DFT results

Q: What does LAK on r2SCAN geometries give for a Ga atom (bonded to 4 O; 3.97 Å from the defect) at an O vacancy (charge +2; the missing O was bonded to 1 In, 1 Ga and 2 Zn; nearest metals Zn at 2.2 Å, Zn at 2.4 Å, In at 2.4 Å, Ga at 3.0 Å and In at 3.6 Å) in amorphous InGaZnO4 (remark: such values missed their lab check; a learned potential made the glass; includes a lasting rearrangement of the glass; the sign means little, as η is near 1)?
A: The gallium-71 quadrupolar coupling C_Q is 25.5 MHz.